Formula  Space group  System  Theory  Energy of substitution [eV]
rhombohedral silver indium selenide  R-3m  gold-for-indium substitution, 1 in 7  r²SCAN  1.66